Formula; Space group; Case; Functional; Remark; Ordinary Hall effect (OHE) coefficient in a weak a-axis magnetic field at 295 K (negative for electrons) [×10⁻¹⁰ m³/C]; Ordinary Hall coefficient R0 in the low-field limit (T = 295 K, H ∥ c, negative for electrons) [×10⁻¹⁰ m³/C]; Ordinary Hall effect (OHE) coefficient averaged over orientations at 295 K (weak field, negative for electrons) [×10⁻¹⁰ m³/C]
La7Rh3; No. 186; r2SCAN structure; HSE06 + Boltzmann transport with a constant mean free path; the same calculation in r2SCAN missed its lab check; 2.68; 12.1; 5.82
BaCu6As2; No. 123; r2SCAN structure; r2SCAN with spin–orbit coupling + Boltzmann transport with a constant mean free path; the same calculation in r2SCAN missed its lab check; 5.52; -2.34; 2.90